Calculated properties

Compound, System, Functional, Remark, Result
"supported Sb_3 cluster on NH₂- and NH-covered β-Si₃N₄(101̄0) (4.5 and 4.5 per nm², respectively)", "lowest total energy among the structures sampled, no cluster-surface reaction", PBEsol, the same calculation in r2SCAN+rVV10 missed its lab check, "average adatom–adatom binding energy per atom of the cluster, isolated-adatom reference (positive = attractive) 1.81 eV; energy released per atom on forming the adsorbed cluster from free gas-phase atoms (positive if exothermic) 2.37 eV"
a 5-atom Al cluster on bare TaC(100), "lowest form found, unreacted with the surface", r2SCAN+rVV10, "this method missed its lab check; a larger cell may hold a lower, longer shape", "average adatom–adatom binding energy per atom of the cluster, isolated-adatom reference (positive = attractive) 0.29 eV; energy to remove one atom from the cluster as an isolated adatom 0.16 eV; E_form per atom (vs. bulk metal) 0.10 eV; energy released per atom on forming the adsorbed cluster from free gas-phase atoms (positive if exothermic) 3.64 eV; binding energy relative to separate adsorbed clusters of 3 and 2 atoms (positive if bound) 0.12 eV"
Mn_4 cluster on the clean MgO(100) surface, "lowest total energy among the structures sampled, no cluster-surface reaction", PBEsol, the same calculation in r2SCAN+rVV10 missed its lab check, "average adatom–adatom binding energy per atom of the cluster, isolated-adatom reference (positive = attractive) 1.05 eV; energy to remove one atom from the cluster as an isolated adatom 1.99 eV; energy released per atom on forming the adsorbed cluster from free gas-phase atoms (positive if exothermic) 2.11 eV; binding energy relative to separate adsorbed clusters of 2 and 2 atoms (positive if bound) 2.63 eV"
"magnesium cluster containing 5 atoms, supported on titanium(0001)", "lowest total energy among the structures sampled, no cluster-surface reaction", r2SCAN+rVV10, "this method missed its lab check; a larger cell may hold a lower, longer shape; the slab's magnetism may be an artefact", "average adatom–adatom binding energy per atom of the cluster, isolated-adatom reference (positive = attractive) -0.08 eV; energy to remove one atom from the cluster as an isolated adatom -0.06 eV; E_form per atom (vs. bulk metal) -0.25 eV; energy released per atom on forming the adsorbed cluster from free gas-phase atoms (positive if exothermic) 2.06 eV"
"palladium cluster containing 4 atoms, supported on iridium(111)", "lowest total energy among the structures sampled, no cluster-surface reaction", RPBE, the same calculation in r2SCAN+rVV10 missed its lab check, "average adatom–adatom binding energy per atom of the cluster, isolated-adatom reference (positive = attractive) 0.13 eV; energy to remove one atom from the cluster as an isolated adatom 0.20 eV; energy released per atom on forming the adsorbed cluster from free gas-phase atoms (positive if exothermic) 3.07 eV; binding energy relative to separate adsorbed clusters of 2 and 2 atoms (positive if bound) 0.31 eV"
Al_4 on ML 1T-SnS₂, "lowest total energy among the structures sampled, no cluster-surface reaction", PBEsol, the same calculation in r2SCAN+rVV10 missed its lab check; the intact adatom is only metastable; rests on an intact structure that is metastable against reacting with the surface; the flat form isn't level, "average adatom–adatom binding energy per atom of the cluster, isolated-adatom reference (positive = attractive) 0.38 eV; energy to remove one atom from the cluster as an isolated adatom 1.12 eV"
a 2-atom Mn cluster on Al(111), "lowest form found, unreacted with the surface", r2SCAN+rVV10, this method missed its lab check; rests on an intact structure that is metastable against reacting with the surface; its magnetic state differs between methods, "average adatom–adatom binding energy per atom of the cluster, isolated-adatom reference (positive = attractive) 0.22 eV; energy to remove one atom from the cluster as an isolated adatom 0.44 eV; energy released per atom on forming the adsorbed cluster from free gas-phase atoms (positive if exothermic) 2.36 eV"
"Bi3 cluster on defective freestanding 1L-MoS₂, with 1 of every 16 top-face S atoms missing", "lowest total energy among the structures sampled, no cluster-surface reaction", PBEsol, the same calculation in r2SCAN+rVV10 missed its lab check; each separated part has a vacancy of its own, "average adatom–adatom binding energy per atom of the cluster, isolated-adatom reference (positive = attractive) -0.95 eV; energy to remove one atom from the cluster as an isolated adatom -0.87 eV"
Ru_3 on clean rutile TiO₂(110), "lowest total energy among the structures sampled, no cluster-surface reaction", r2SCAN+rVV10, this method missed its lab check; the intact adatom is only metastable; depends on the slab's thickness, "average adatom–adatom binding energy per atom of the cluster, isolated-adatom reference (positive = attractive) 1.27 eV; energy to remove one atom from the cluster as an isolated adatom 1.84 eV"
"Sb_6/SiO₂(101) (α-cristobalite, 2.4 OSiMe3 nm⁻², 2.4 OH nm⁻²)", "lowest total energy among the structures sampled, no cluster-surface reaction", HSE06+D3(BJ)//r2SCAN+rVV10, the same calculation in r2SCAN+rVV10 missed its lab check; an atom lies within the surface; may include a change of the surface itself; includes the cost of raising sunken adatoms to the surface, "average adatom–adatom binding energy per atom of the cluster, isolated-adatom reference (positive = attractive) 2.05 eV"
adsorbed Ir cluster of 6 atoms on fluorinated alpha-Al₂O₃ (0001) having 15.3 F/nm² in bridging positions, "lowest total energy among the structures sampled, no cluster-surface reaction", rev-vdW-DF2, the same calculation in r2SCAN+rVV10 missed its lab check, "average adatom–adatom binding energy per atom of the cluster, isolated-adatom reference (positive = attractive) 4.17 eV; energy to remove one atom from the cluster as an isolated adatom 5.84 eV; E_form per atom (vs. bulk metal) 3.37 eV; energy released per atom on forming the adsorbed cluster from free gas-phase atoms (positive if exothermic) 4.34 eV; binding energy relative to separate adsorbed clusters of 4 and 2 atoms (positive if bound) 5.75 eV; binding energy relative to separate adsorbed clusters of 3 and 3 atoms (positive if bound) 7.20 eV"
In_6 on ML 1T-PtSe₂, "lowest total energy among the structures sampled, no cluster-surface reaction", PBEsol, the same calculation in r2SCAN+rVV10 missed its lab check, "average adatom–adatom binding energy per atom of the cluster, isolated-adatom reference (positive = attractive) 0.21 eV; energy to remove one atom from the cluster as an isolated adatom 0.37 eV; energy released per atom on forming the adsorbed cluster from free gas-phase atoms (positive if exothermic) 2.11 eV; binding energy relative to separate adsorbed clusters of 4 and 2 atoms (positive if bound) 0.61 eV; binding energy relative to separate adsorbed clusters of 3 and 3 atoms (positive if bound) 0.65 eV"